orthorhombic Cu5NiZn2 (Pmmm) by PET-OMat-S (machine-learned potential) (remark: without LO-TO splitting) => highest optical phonon frequency at Γ 248 cm^-1